Simulation summary

Formula & Symmetry & Case & Theory & Remark & Result \\
\hline
α-cristobalite SiO2(101) with 4.9 F per nm², then modified (O replaced by 2 F: 0.6 per nm²) & - & recoil ejection of Si from the surface, kick along the outward normal to the Si atom and not to its ligands, which has 2 Si-O and 2 Si-F bonds to the surface or its ligands and lies 1.00 Å below the highest atom, 1.63 nm² cell at 0 K & PBEsol on r2SCAN geometries & not checked against measurements & frozen-atom removal energy (to take neutral Si far away with every atom frozen) 23.21 eV \\
H loss from Si$_{3}$H$_{8}$* to give SiH$_{3}$SiHSiH$_{3}$* and H* on the Si-terminated (10$\bar{1}$2) facet of NbSi$_{2}$ already carrying 9.1 Cl adatoms per nm² & - & surface cell area 1.53 nm² & RPBE//rev-vdW-DF2 & the surface itself rearranges; an adsorbed state may be short-lived; it may split as it lands; the layer has a lower arrangement that the search missed; the barrier may be too high, as the path starts above the reactants' lowest state; the layer rearranges into a higher form than its reference, and a lower one may exist; the search may have missed a lower arrangement of the layer; may include a further rebuilding of the surface; the reactant is unbound in this method, so this means little & activation barrier from the adsorbed reactant 2.70 eV \\
an extra W atom in amorphous Al3O3N & - & charge +2, Fermi level at mid-gap, mean over cells' lowest sites & HSE06 on r2SCAN geometries & not checked against measurements; a learned potential made the glass; the glass settled further in some cells & solution energy (against a free W atom) -3.16 eV \\
H-terminated Si(110) (one H per surface Si atom) & - & etch step (*Si)(*SiH)2Si• + F2(g) → (*Si)(*SiH)2SiF + F(g) (the dangling bond taking F from F2), 1.25 nm² surface cell & HSE06-D3(BJ)//r2SCAN+rVV10 & this method missed its lab check on barriers; no saddle was found; other bonds change too; semilocal DFT tends to lower or remove radicals' barriers & overall barrier (largest rise from any state to a later one, desorption included) 3.47 eV \\
reaction of Si(OCH$_{3}$)$_{4}$ with N$_{2}$H$_{4}$ to form Si(NHNH$_{2}$)(OCH$_{3}$)$_{3}$ and CH$_{3}$OH in the gas phase & - & - & ωB97X-D3(BJ) & - & activation entropy at 298 K and 1 bar (from separated reactants, singlet path) -188.0 J/(mol K); zero-point contribution to the activation enthalpy (from separated reactants, singlet path) -1.7 kJ/mol \\
oxo-transfer reaction PtCl2(CO)2 + N2O → PtOCl2(CO)2 + N2 in the gas phase & - & - & PBE0-D3(BJ)//ωB97X-D3(BJ) & the same calculation in ωB97M-V missed its lab check on activation energies; a lower saddle may exist; strong spin-orbit coupling is left out; a far lower saddle may exist & activation enthalpy at 298 K (from separated reactants, triplet path) 307.8 kJ/mol \\
amorphous multicomponent oxide with In, Ga and Zn cations in a mole ratio of 4:1:1 & - & mean spectrum of 8 random O atoms, quenched, defect-free, sample ID 7, 1 eV broadening applied, energy calibrant: measured ZnO peak & r2SCAN with a full core hole & such values missed their lab check; a learned potential made the glass & onset of the O K-edge absorption (where the cross-section reaches 0.25 Mb) 531.59 eV; centroid of the O K-edge absorption (over 528 to 548 eV) 538.28 eV; peak energy of the O K-edge absorption (1st of 2 peaks) 533.7 eV; peak energy of the O K-edge absorption (2nd of 2 peaks) 537.9 eV \\
alpha-alumina & #167 & $\mathrm{Y_{Al}}$-$\mathrm{Zn_{Al}}$ pair, minimum-energy configuration at every charge state & hybrid DFT (HSE06) & its two charges lie on unlike sites or axes; not checked against measurements & transition level above valence band (0/-1) 1.27 eV; pressure coefficient of the transition level's height above the valence band (0/-1) 10 meV/GPa; pressure coefficient of the transition level's depth below the conduction band (0/-1) 41 meV/GPa \\